When orthorhombic RhPtO₄ (space group Cmmm) is calculated with DFT-HSE06, the computed energy band gap is 0.0 eV.
When tetragonal NiMo₂Ti₃ (space group P4/mmm) is calculated with DFT-r2SCAN, the computed energy band gap is 0.0 eV.
When Rb2CdVCl6 (space group Fm-3m) is calculated with DFT-HSE06, the size of the largest magnetic moment inside any vanadium atomic sphere is 2.50 μB.
When rhombohedral Rh₂La₄I (space group R3̄m) is calculated with r2SCAN+rVV10, the volume per atom is 32 Å^3/atom.
We ran DFT-r2SCAN on orthorhombic Zn₆Ag₆Ba (space group Immm) and found that its L* (CIELAB colour) is 89, its a* (CIELAB colour) is 0.00, its CIE b* is 5 and its C* (CIELAB color) is 5.
When HfZr3C2Se2 (space group P3m1) is calculated with DFT-r2SCAN, the σ_abs/V for a small spherical nanoparticle in water at λ = 400–700 nm is 21 μm²/μm³ and the σ_abs/V for a small spherical nanoparticle in water at λ = 700–1350 nm is 5.6 μm²/μm³.
We ran DFT-r2SCAN on tetragonal AuPt₃Fe₂ (space group P4/mmm) and found that its plasma energy ħω_p is 6.67 eV, its root-mean-square Fermi velocity is 6.20 ×10⁵ m/s, its ρ·λ is 8.16 ×10⁻¹⁶ Ω m², its lowest plasma frequency ωp is 5.78 eV, its maximum plasma frequency is 7.07 eV and its ρ0λ along the best axis is 6.77 ×10⁻¹⁶ Ω m².
We ran DFT-r2SCAN on Fe2Rh5Al (space group Pbam) and found that its magnetic moment per atom is 1.2 Bohr magnetons per atom.
When rhombohedral ordered Ga₀.₅Al₀.₅O (space group R3̄m) is calculated with DFT-r2SCAN, the occupation n_2p per O atom is 5.1 and the EF-referenced center of mass of the occupied O 2p partial DOS is -5.61 eV.
When monoclinic UCdTl₂S₄ (space group P2/m) is calculated with r2SCAN+rVV10, the effective density of states in the valence band at room temperature is 1.6e+20 cm^-3, the energy separation to the next valence band of the same spin is 0.40 eV and the magnitude of the VBM offset between spin channels is 0.99 eV.
When orthorhombic In₂Ag₃Ca (space group Cmcm) is calculated with DFT-r2SCAN, the reflectance (λ = 450 nm) is 69 %, the reflectance (λ = 550 nm) is 72 %, the reflectance (λ = 633 nm) is 72 % and the reflectance (λ = 650 nm) is 71 %.
We ran r2SCAN+U on rhombohedral UTl₂KBr₆ (space group R3) and found that its volume per atom is 40 Å^3/atom.
When VW2B2 (space group P4/mbm) is calculated with DFT-r2SCAN, the K0 is 334 GPa.
When hexagonal YSrSi₄N₇ (space group P6₃mc) is calculated with DFT-r2SCAN, the computed energy band gap is 3.4 eV.
When Rb2CaNpO4 (space group P2/m) is calculated with r2SCAN+U, the volume per atom is 18 Å^3/atom.
When BaPdAuZn (space group R3m) is calculated with DFT-r2SCAN, the D(EF) with spin-orbit interaction is 0.32 per eV per atom.